Simulation summary

We ran r2SCAN on molybdenum interstitial in amorphous W₂N (largest-void insertion with ionic relaxation, mean of the per-site values) (remark: a learned potential made the glass) and found that its atoms-in-molecules (AIM) charge on Mo at the saddle of the easiest diffusion jump is 1.10 e, its Bader volume of Mo at the saddle point of the lowest-barrier hop is 13.9 Å^3, its magnetic moment of Mo at the saddle point of the lowest-barrier hop is 0.0 μB and its minimum Mo–neighbour separation at the saddle point of the most facile hop is 2.00 angstrom.
We ran r2SCAN on an O atom (bonded to 4 Ga; 2.77 Å from the defect) at interstitial H (charge -1; as H on metal; nearest metals Ga at 1.6 Å, Ga at 2.8 Å, Ga at 2.9 Å, Ga at 3.0 Å and Ga at 3.2 Å) in amorphous Ga2O3 (remark: such values missed their lab check; a learned potential made the glass; usually not the lowest form at this charge) and found that its oxygen-17 quadrupolar coupling C_Q is 3.19 MHz and its quadrupolar asymmetry parameter η_Q is 0.40.
When the reaction TaNF4* + H* → TaNF3* + HF* on N-terminated ε-TaN(10-11) is calculated with RPBE//rev-vdW-DF2 (remark: a lower path, on which other bonds change too, may exist; a much lower path may exist; a reactant or product has no intact minimum), the ΔE‡ from the separately adsorbed reactants is 2.43 eV.
We ran PBEsol ΔSCF on r2SCAN geometries on an Al atom (bonded to 4 O at 1.74 to 1.77 Å; 4.4 Å into the amorphous Al2O3 from the electrode's outer plane) in a stack of Ru(0001)/a-Al₂O₃/Ru(0001) (remark: atoms' shifts narrowly missed their lab check; one small model of the interface; the stack has a lower, rebuilt form; the shift's zero is unsure by a few tenths of an eV; the frozen core made Al's shifts 12% off in test molecules) and found that its Al 2p peak shift toward higher binding energy from the average position in a-Al₂O₃ at 3 to 5.5 Å from the metal surface is 0.33 eV, its initial-state part of the Al 2p XPS chemical shift, measured from the mean peak position 3–5.5 Å away from the metal in the amorphous Al₂O₃ is 0.19 eV and its Al 2p binding-energy shift due to final-state effects (reference: average line in amorphous Al₂O₃, 3 to 5.5 Å from the metal) is 0.14 eV.